γ'-MoC (P63/mmc): theory against experiment

Lattice constant c. Calculations give 10.62 Å with LDA, 10.61 Å with r2SCAN+rVV10, 10.67 Å with vdW-DF3-opt2, 10.59 Å with SCAN, 10.47 Å with HSE06, 10.47 Å with r2SCANh, 10.46 Å with r2SCAN0, 11.31 Å with PBEsol, 10.71 Å with PBE, 10.58 Å with B3LYP, 10.7 Å with BLYP, 11.34 Å with r2SCAN, 10.69 Å with optB88-vdW and 10.49 Å with PBE0. Measurements give 10.97 Å (γ', TiAs type, 298 K).

Lattice constant a. Calculations give 2.918 Å with PBE, 3.004 Å with HSE06, 2.992 Å with MS2, 3.01 Å with r2SCAN+rVV10, 2.965 Å with revPBE+D3, 2.913 Å with r2SCAN, 3.04 Å with rVV10, 2.994 Å with vdW-DF-cx, 2.892 Å with PBEsol, 3 Å with PBE0, 3.041 Å with B3LYP, 3.016 Å with BEEF-vdW, 3.091 Å with vdW-DF2 and 2.963 Å with LDA. Measurements give 2.93 Å (γ' (Bi)).